Task: estimate the ωB97X-D3(BJ) result for gaseous TiCl4(py)⁺ (doublet, cation of: tetrachloro(pyridine)titanium).
Answer: net Hirshfeld charge on the Ti atom 0.44 e, minimum Hirshfeld charge on a single Cl atom -0.02 e, most positive Cl net atomic charge by Hirshfeld partitioning 0.08 e, Hirshfeld population charge on the pyridine ligand 0.47 e, Hirshfeld Nα − Nβ for the Ti atom 0.01 and lowest Hirshfeld spin population on a single Cl atom 0.00